Calculated properties

[DD-PBE0 on HSE06 geometries] monoclinic hafnium dioxide (P2_1/c), interstitial Ag atom (Ag_{i}), charge 0, spin 1/2, about C1 symmetry, nucleus: Hf with 7 O at 2.06 to 2.27 Å and 1 Ag at 2.75 Å, 2.75 Å from the atom with the most spin (remark: hardly checked against measurements for such a metal; this charge is never the stable one; the orbital term is left out, and may be large; the isotropic part lacks core polarization): isotropic component of the ¹⁷⁷Hf hyperfine tensor = 6.37 MHz, dipolar ¹⁷⁷Hf hyperfine coupling constant T (A∥ = a_iso + 2T) = 4.67 MHz